Within ωB97M-V//ωB97X-D3(BJ), the gas-phase reaction RuO4 + SiF(OSiH3)3 → RuO3(OSi(OSiH3)3)F (second reactant: a molecular model of a fluoride; surface modeled: silica) is found to have a quantum tunnelling correction factor at 100 °C from the Eckart model for the highest transition state of 1, a quantum tunnelling correction factor at 200 °C from the Eckart model for the highest transition state of 1, a quantum tunnelling correction factor at 300 °C from the Eckart model for the highest transition state of 1 and a quantum tunnelling correction factor at 400 °C from the Eckart model for the highest transition state of 1.

Within ωB97M-V//ωB97X-D3(BJ), In(CH3)3 + HI → In(CH3)2I + CH4 (gas-phase protonolysis) is found to have a quantum tunnelling correction factor at 100 °C from the Eckart model for the highest transition state of 1.3, a quantum tunnelling correction factor at 200 °C from the Eckart model for the highest transition state of 1.2, a quantum tunnelling correction factor at 300 °C from the Eckart model for the highest transition state of 1.1 and a quantum tunnelling correction factor at 400 °C from the Eckart model for the highest transition state of 1.1.